gas-phase dissociation Zr(OMe)4(NH3)⁺ → Zr(OMe)3(NH3) + OCH3⁺ (rearranged); ωB97M-V//ωB97X-D3(BJ) (remark: not checked against measurements); energy of dissociation at 0 K 3.89 eV
the gas-phase dissociation GeH3(CF3)⁺ → GeH2(CF3) + H⁺; ωB97M-V//ωB97X-D3(BJ) (remark: not checked against measurements); energy of dissociation at 0 K 6.60 eV
the gas-phase dissociation SiCpH2⁻ (rearranged) → SiH2⁻ + Cp; ωB97M-V//ωB97X-D3(BJ) (remark: not checked against measurements); energy of dissociation at 0 K 2.59 eV
gas-phase dissociation MnCp(OH)⁻ → MnCp + OH⁻; ωB97M-V//ωB97X-D3(BJ) (remark: not checked against measurements); energy of dissociation at 0 K 2.94 eV
gas-phase dissociation InF3(thf)⁻ (in loosely held pieces) → InF2(thf)⁻ (as loosely held pieces) + F, thf: tetrahydrofuran; ωB97M-V//ωB97X-D3(BJ) (remark: not checked against measurements); energy of dissociation at 0 K 3.60 eV
reaction GeFI3⁺(g) → GeI3(g) + F⁺(g); ωB97M-V//ωB97X-D3(BJ) (remark: not checked against measurements); energy of dissociation at 0 K 12.68 eV
dissociation of rearranged GeH2I2⁺ into GeH2I⁺ and I in the gas phase; ωB97M-V//ωB97X-D3(BJ) (remark: not checked against measurements); energy of dissociation at 0 K 1.12 eV
the gas-phase dissociation C6F6⁺ → C6F5⁺ + F, parent molecule: hexafluorobenzene; ωB97M-V//ωB97X-D3(BJ) (remark: not checked against measurements; a ground state's spin is unsure; spin-contaminated); energy of dissociation at 0 K 5.26 eV
gas-phase dissociation SnMe3(NH2)⁻ → SnMe2(NH2) + CH3⁻; ωB97M-V//ωB97X-D3(BJ) (remark: not checked against measurements; the ion is at best metastable); energy of dissociation at 0 K 2.21 eV
the gas-phase dissociation C2F5CH2OH⁺ → CF3CFCH2OH + F⁺, parent molecule: 2,2,3,3,3-pentafluoro-1-propanol; ωB97M-V//ωB97X-D3(BJ) (remark: not checked against measurements); energy of dissociation at 0 K 11.68 eV
gas-phase dissociation GeCl(OMe)⁺ → Ge(OMe)⁺ + Cl; ωB97M-V//ωB97X-D3(BJ) (remark: not checked against measurements); energy of dissociation at 0 K 1.04 eV
Cl⁻ formation from gas-phase MoCl4I⁻ by neutral loss of MoCl3I; ωB97M-V//ωB97X-D3(BJ) (remark: not checked against measurements); energy of dissociation at 0 K 2.56 eV
Fe(CO)3 + PH3⁺ product channel in the gas-phase dissociation of Fe(CO)3(PH3)⁺; ωB97M-V//ωB97X-D3(BJ) (remark: not checked against measurements; a ground state's spin is unsure); energy of dissociation at 0 K 4.46 eV
I⁻ formation from gas-phase GaH2I⁻ by neutral loss of GaH2; ωB97M-V//ωB97X-D3(BJ) (remark: not checked against measurements); energy of dissociation at 0 K 1.21 eV
the gas-phase dissociation 4-MeC6H4NH2⁺ → C6H6N (SMILES Nc1cc[c]cc1) + CH3⁺, parent molecule: 4-methylaniline; ωB97M-V//ωB97X-D3(BJ) (remark: not checked against measurements); energy of dissociation at 0 K 6.93 eV
CF3⁻ + SnH2 fragmentation channel of gas-phase SnH2(CF3)⁻; ωB97M-V//ωB97X-D3(BJ) (remark: not checked against measurements); energy of dissociation at 0 K 2.50 eV